{"compound": "W3Ti2N5", "space_group": "#187", "system": "B_N (site 2 of 3), on 1 of 20 sublattice sites", "method": "DFT-PBEsol", "DOS near EF (about ±0.4 eV) [states/eV per atom]": 0.292}
{"compound": "CuKSi2", "space_group": "#123", "method": "DFT-PBEsol", "V/N [A^3/atom]": 39.4}